SOGGA gives Pb2SeTe (space group P4/nmm, no. 129) (biaxial ε_∥ = +2.4%, (001) plane) a mean biaxial stress (tension positive) of 2.957 GPa.
DFT (LDA) predicts that CaGe3S4 (space group Pm, no. 6) (biaxial ε_∥ = -2.4%, (010) plane) has a mean biaxial stress (tension positive) of -2.249 GPa.
DFT-PBEsol predicts that PdRuF6 (space group R-3, no. 148) (+1% biaxial (0001) strain at constant perpendicular cell length) has a mean biaxial stress (tension positive) of 0.631 GPa.
DFT-r2SCAN gives CoNiTe2O2 (space group P4mm) (+2.4% biaxial strain in the (001) plane, other dimensions held) (remark: doubtful) a mean biaxial stress (tension positive) of -1.226 GPa.
HISS gives TaNbBi2 (space group Pmm2, no. 25) (biaxial ε_∥ = +2%, (010) plane) a mean biaxial stress (tension positive) of 2.596 GPa.
DFT-r2SCAN gives Ag2AsS3 (space group Imm2, no. 44) (biaxial ε_∥ = -4.5%, (100) plane) a mean biaxial stress (tension positive) of -3.603 GPa.
SOGGA11 gives Bi2O2S (space group P-3m1) (-2% biaxial strain in the (0001) plane) a mean biaxial stress (tension positive) of -2.837 GPa.
DFT-r2SCAN predicts that CdZn3Se2Te2 (space group Pm, no. 6) (-3.6% biaxial (010) strain at constant perpendicular cell length) has a mean biaxial stress (tension positive) of -5.220 GPa.
BEEF-vdW predicts that AgCu8 (space group I4/mmm, no. 139) (biaxial ε_∥ = +2.4%, (001) plane) has a mean biaxial stress (tension positive) of 1.659 GPa.
DFT-HSE06 predicts that Ba2Zn4Bi3P (space group C222, no. 21) (biaxial ε_∥ = -1.5%, (001) plane) has a mean biaxial stress (tension positive) of -1.704 GPa.
HSEsol predicts that In4N2PSb (space group P3m1, no. 156) (-3% biaxial (0001) strain at constant perpendicular cell length) has a mean biaxial stress (tension positive) of -6.218 GPa.
DFT (LDA) gives GaB2P3 (space group P3m1, no. 156) (biaxial ε_∥ = -0.8%, (0001) plane) (remark: doubtful: the k-mesh, or the interpolation on it, may be too coarse) a mean biaxial stress (tension positive) of -1.985 GPa.
DFT-PBEsol predicts that Fe3GaAl2 (space group P4/mmm, no. 123) (biaxial ε_∥ = -1.2%, (001) plane) (remark: doubtful) has a mean biaxial stress (tension positive) of -3.150 GPa.
MS-B86bl gives In2SnBi2 (space group C2/m, no. 12) (biaxial ε_∥ = +1%, (100) plane) a mean biaxial stress (tension positive) of 0.522 GPa.
DFT-PBEsol predicts that Sn4SSeTe2 (space group R3m, no. 160) (+3.6% biaxial (11-20) strain at constant perpendicular cell length) has a mean biaxial stress (tension positive) of 2.666 GPa.
PET-OMat-S (machine-learned potential) predicts that WRu3Al2 (space group P4/mmm, no. 123) (biaxial ε_∥ = +1%, (100) plane) has a mean biaxial stress (tension positive) of 3.142 GPa.